alpha-cristobalite silicon dioxide (P4_12_12), Pd dopant on a Si site, 1 out of 8 / PBEsol / substitution energy: 10.31 eV
In2GaP2As (Cm) / OFR2 / computed widest gap near the Fermi level: 0.527 eV / computed gap between filled and empty levels: 0.527 eV
InZn3 (Cmcm), (110) face, 9.7 Å thick / LDA (remark: doubtful) / density of states within about 0.2 eV of the Fermi level: 0.361 states/eV per atom
Ga4SeS3 (C2/m), sheet, 2 layers / r2SCAN+D3(BJ)-ATM / electron effective mass: 0.23 electron masses
AlAu4Y5 (P4/mmm), (110) face, 5.0 Å thick / GAM / work function: 3.22 eV
Ag2HfCaSb4 (P4mm), neutral Sb self-interstitial, calculated in a cell of 32 atoms / r2SCAN+D3(BJ)-ATM / density of states within about 0.4 eV of the Fermi level: 0.338 states/eV per atom
In2MgAs2 (P6_3/mmc), (10-10) face, 10.5 Å thick / r2SCAN / mean distance to the nearest neighbour: 2.699 Å / distance between the film's outermost nuclei: 10.82 Å / shortest distance between two atoms: 2.661 Å
Ga2Mn2Si (P-3m1), (0001) face, 14.9 Å thick / MS-B86bl / work function: 4.32 eV